- ordered Sc0.75In0.25N(110) surface in P4/mmm, no. 123, film thickness 4.6 Å: LDA theoretical band gap 0.97 eV
- ordered Sc2Se0.5Te2S0.5, atomically thin sheet: GGA-PBE theoretical band gap 0.38 eV
- tin dioxide in P6_3mc, no. 186: GLLB-SC theoretical band gap 4.07 eV; vs experiment: SnO2 (rutile, P42/mnm): band gap = 3.7 eV
- cubic calcium fluoride: GGA-PBEsol theoretical band gap 7.30 eV; vs experiment: band gap = 12.2 eV (fluorite, low temperature)